Simulation summary

We ran r2SCAN on the (110) face of Al3CuNi4 (P4/mmm) (10.2 Å thick) and found that its surface energy is 1.82 J m-2.